Computed values

formula; case; method; remark; σ(E_f) over sites, q = 0 [eV]
an O vacancy in amorphous InGaZnO4 of low density (5.53 g/cm³); Fermi level at the conduction band minimum, against ½O2; HSE06 (relaxed in HSE06); "a learned potential made the glass; not checked against measurements; some of its traps are shallow in r2SCAN, and may ionise in a larger cell"; 0.45